Calculated properties

| compound | space group | theory | remark | net spin moment [μB per atom] |
|---|---|---|---|---|
| Dy2GaSn | P21/m | r2SCAN+rVV10 | 4f moments left out | 0.00 |
| Li5Ag | C2/m | GGA-PBEsol | - | 0.00 |
| NaCaTiTaO6 | Pc | r2SCANh | - | 0.00 |
| PrCrTeO6 | P-31c | r2SCAN+U | 4f moments left out | 0.00 |
| SrGa2Ge2O8 | P21/c | HSE06 | - | 0.00 |
| Gd2Te3 | Pnma | r²SCAN | the magnetic order is undecided | 0.00 |
| Li3ZnAl2 | P21/m | r²SCAN | - | 0.00 |
| rocksalt tin telluride | Fm-3m | r²SCAN | - | 0.00 |
| Mn2RhSn3 | Cmmm | r²SCAN | - | 0.00 |
| YCu2ScTe4 | P2/m | r²SCAN | - | 0.00 |
| ScTiO | P3m1 | r²SCAN | the magnetic order is undecided | 0.00 |
| Ca3ErPd4 | Im-3m | r²SCAN | 4f moments left out | 0.00 |
| NbW3 | Fm-3m | r²SCAN | - | 0.00 |
| ZnInON | P3m1 | r²SCAN | - | 0.00 |
| VMo2O6 | Pmn21 | r2SCAN+U | - | 0.56 |
| Pd3AgBi | Cm | r2SCAN+rVV10 | - | 0.00 |